DFT results

## ZnAu2F8 (space group P21/c), O on F's site, site 4e at 0.07 0.1 0.19
HSE06 hybrid DFT results
remark: further charges may be stable
transition level above valence band (0/-1): 3.43 eV
transition level below conduction band (0/-1): 0.49 eV

## orthorhombic Ag2SO4 (space group Fddd), N on O's site
r²SCAN with HSE06 band edges results
transition level above valence band (0/-1): 1.46 eV
transition level below conduction band (0/-1): 1.55 eV

## wurtzite GaSb (space group P6₃mc), Zn substitutional on Ga (ZnGa)
r²SCAN+rVV10 with HSE06 band edges results
transition level above valence band (0/-1): 0.02 eV
transition level below conduction band (0/-1): 0.72 eV
experiment: GaSb (zincblende, F-43m): defect level above the valence band 0.02 eV (for Zn, acceptor)

## kyanite (Al₂SiO₅), Al vacancy defect (VAl), Wyckoff 2i, at 0.04 0.32 0.3 in direct coordinates
HSE06 hybrid DFT results
transition level above valence band (-1/-2): 2.01 eV
transition level below conduction band (-1/-2): 5.71 eV
transition level above valence band (-2/-3): 2.78 eV
transition level below conduction band (-2/-3): 4.94 eV

## bismuth zinc zirconium oxide Bi₂ZnZrO₆ (space group R3), Cr substitutional on Zr (CrZr)
HSE06 hybrid DFT results
transition level above valence band (+2/+1): 0.89 eV
transition level below conduction band (+2/+1): 3.36 eV
transition level above valence band (+1/0): 1.05 eV
transition level below conduction band (+1/0): 3.21 eV
transition level above valence band (0/-1): 1.38 eV
transition level below conduction band (0/-1): 2.88 eV

## strontium calcium phosphide SrCaP₂ (space group P6̄2m), N substitutional on P (NP), 4h site at (1/3, 2/3, 0.31)
HSE06 hybrid DFT results
transition level above valence band (+1/0): 0.27 eV
transition level below conduction band (+1/0): 0.86 eV

## m-ZrO₂, La–F complex (LaZr–FO)
HSE06 hybrid DFT results
remark: the host may rearrange around F_O–La_Zr(+2)
transition level above valence band (+2/+1): 0.29 eV
transition level below conduction band (+2/+1): 4.91 eV

## Zn₃O₉S₂ (space group P2₁/m), Zn vacancy defect (VZn), Wyckoff 2e, x = 0.37, y = 0.25, z = 0.26
r²SCAN with HSE06 band edges results
remark: further charges may be stable
transition level above valence band (-1/-2): 2.34 eV
transition level below conduction band (-1/-2): 3.28 eV

## indium phosphide InP, vacancy–Cd complex (VIn–CdIn)
r2SCAN meta-GGA results
remark: Cd_In–v_In(0) can rearrange into a lower defect; the host may rearrange around Cd_In–v_In(0); Cd_In–v_In can rearrange into a lower defect
transition level above valence band (0/-3): 0.93 eV

## gold scandium oxide Au₃ScO₆ (space group P1̄), Zr substitutional on Sc (ZrSc)
DD-RSH-CAM results
remark: further charges may be stable
transition level above valence band (+1/0): 2.43 eV
transition level below conduction band (+1/0): 0.93 eV

## MgCdZn2Se4 (space group I-42m), In on Cd's site
HSE06 hybrid DFT results
remark: further charges may be stable
transition level above valence band (+1/0): 2.40 eV
transition level below conduction band (+1/0): 0.03 eV

## BeSeO3·H2O (space group P212121), C on O's site, site 4a at 0.21 0.83 0.88
HSE06 hybrid DFT results
transition level above valence band (-1/-2): 3.59 eV
transition level below conduction band (-1/-2): 2.98 eV